First-principles data

According to ωB97M-V//ωB97X-D3(BJ), the gas-phase dissociation SnO(OH)2⁻ → Sn(OH)2⁻ + O (remark: not checked against measurements) has an energy change on dissociation at 0 K of 3.98 eV.
At the ωB97M-V//ωB97X-D3(BJ) level, the gas-phase dissociation TeO2Br⁺ (rearranged) → TeOBr + O⁺ (remark: not checked against measurements) shows an energy change on dissociation at 0 K of 6.73 eV.
At the ωB97M-V//ωB97X-D3(BJ) level, the gas-phase dissociation Zr(SiH3)(OMe)3⁺ → Zr(SiH3)(OMe)2 + OCH3⁺ (rearranged) (remark: not checked against measurements) shows an energy change on dissociation at 0 K of 4.50 eV.
At the ωB97M-V//ωB97X-D3(BJ) level, the gas-phase dissociation TiCpBr⁺ → TiCp⁺ + Br (remark: not checked against measurements) shows an energy change on dissociation at 0 K of 3.40 eV.
At the ωB97M-V//ωB97X-D3(BJ) level, the gas-phase dissociation Ta(NEt2)⁺ (rearranged) → Ta⁺ + NEt2 (remark: not checked against measurements; a ground state's spin is unsure; an atom's spin-orbit lowering may be too small) shows an energy change on dissociation at 0 K of 4.62 eV.
At the ωB97M-V//ωB97X-D3(BJ) level, the gas-phase dissociation BMe(NH2)2⁺ → BMe(NH2) + NH2⁺ (remark: not checked against measurements) shows an energy change on dissociation at 0 K of 7.52 eV.
According to ωB97M-V//ωB97X-D3(BJ), the gas-phase dissociation ScMe3⁻ → ScMe2 + CH3⁻ (remark: not checked against measurements) has an energy change on dissociation at 0 K of 3.41 eV.
According to ωB97M-V//ωB97X-D3(BJ), the reaction SbO₂(OH)⁺(g) → SbO₂(g) + OH⁺(g) (remark: not checked against measurements) has an energy change on dissociation at 0 K of 4.83 eV.
According to ωB97M-V//ωB97X-D3(BJ), the gas-phase dissociation B(CO)⁺ → B + CO⁺ (remark: not checked against measurements; unsure, as CCSD(T) disagrees) has an energy change on dissociation at 0 K of 6.76 eV.
According to ωB97M-V//ωB97X-D3(BJ), the gas-phase dissociation IrMeF⁺ (rearranged) → IrF⁺ + CH3 (remark: not checked against measurements) has an energy change on dissociation at 0 K of 3.38 eV.
According to ωB97M-V//ωB97X-D3(BJ), the gas-phase dissociation AuMe2⁺ → AuMe + CH3⁺ (remark: not checked against measurements) has an energy change on dissociation at 0 K of 3.43 eV.
At the ωB97M-V//ωB97X-D3(BJ) level, the gas-phase dissociation Rh(iPr-amd)⁻ → Rh + iPr-amd⁻ (iPr-amd: N,N'-diisopropylacetamidinato) (remark: not checked against measurements; a ground state's spin is unsure; an atom's spin-orbit lowering may be too small) shows an energy change on dissociation at 0 K of 1.54 eV.